{"formula": "Y25Sb5Se19Cl", "sg": "C2", "xc": "r2SCAN", "electronic DOS in a window of about ±0.4 eV centered on the Fermi energy [states/eV per atom]": 0.476}
{"formula": "silver tin arsenide AgSn2As3", "sg": "Cc", "case": "(010) facet, 6.4 Å film", "xc": "HISS", "remark": "doubtful: the gap is so narrow that the bands may be crossed or inverted", "calculated energy band gap [eV]": 0.1}
{"formula": "AgCN4H4", "sg": "P-1", "case": "Pt substituting for Ag, 1 in 4", "xc": "rVV10", "remark": "doubtful: the cell isn't fully relaxed", "calculated largest energy gap near the Fermi level [eV]": 1.352, "calculated HOMO-LUMO gap [eV]": 0.304}
{"formula": "intermetallic ScCu2Al", "sg": "Fm-3m", "case": "(110) facet, 6.5 Å film", "xc": "PBEsol", "E_vac − EF [eV]": 4.0}